Simulation summary

Formula	Symmetry	System	Method	Result
ordered Cs0.5Rb0.5Ag3TeS	No. 8	-	PBEsol	volume per atom 32.4 A^3/atom
HfTi4N4	I4/m	neutral Ti-on-Hf antisite, 36-atom cell	HSE06	DOS near E_F (about ±0.4 eV) 0.372 states/eV per atom